Simulation summary

CH3NH2 adsorbed on the (110) facet of Al3Ta with Al as the terminating layer
functional: r2SCAN+rVV10//rev-vdW-DF2
remark: the same calculation in rev-vdW-DF2 missed its lab check
E_ads (negative if bound): -1.19 eV
formation energy taking CH4(g), NH3(g) and H2(g) as reference states: -0.04 eV

surface reaction CH3C(O)CHC(CH2)O* + O* ⟶ CH2C(O)CHC(CH2)O* + OH* on the Rh(211) slab
functional: harmonic transition-state theory on RPBE//rev-vdW-DF2
remark: the barrier may be too low, as DFT didn't follow the whole path
log₁₀(k_1/s⁻¹), forward step, per site with θ = 1 for each adsorbed reactant, T = 200 °C: 2.4
log₁₀(k_1/s⁻¹), forward step, per site with θ = 1 for each adsorbed reactant, T = 300 °C: 4.1
log₁₀(k_1/s⁻¹), forward step, per site with θ = 1 for each adsorbed reactant, T = 400 °C: 5.4
log₁₀(k_−1/s⁻¹), reverse step, per site with θ = 1 for each reacting adsorbate, T = 300 °C: 4.9